compound; symmetry; system; theory; result
orthorhombic Co2Ni3Si10; Immm, No. 71; -; PBEsol; "a-axis length 3.779 Å; length of lattice vector b 5.334 Å; c-axis length 18.88 Å; mass density 5.018 g/cm³; average nearest-neighbour interatomic distance 2.298 Å; shortest center-to-vertex distance in the Si coordination polyhedron 2.283 Å"
GeSiO4; P21212; -1.2% biaxial strain in the (100) plane; PBEsol; "a-axis length 4.237 Å; length of lattice vector b 4.589 Å; c-axis length 5.143 Å; mass density 5.470 g/cm³; average nearest-neighbour interatomic distance 1.799 Å; shortest center-to-vertex distance in the O coordination polyhedron 1.771 Å"